crystal	symmetry	system	functional	result
ScSr$_{2}$TaO$_{6}$	Pmm2	+1% uniaxial deformation along [100]	PET-OMat-S (machine-learned potential)	volume per atom 13.7 Å³ per atom
In$_{2}$Ga$_{2}$Se$_{3}$Te	P3m1	-	rev-vdW-DF2	E$_{form}$ -0.43 eV per atom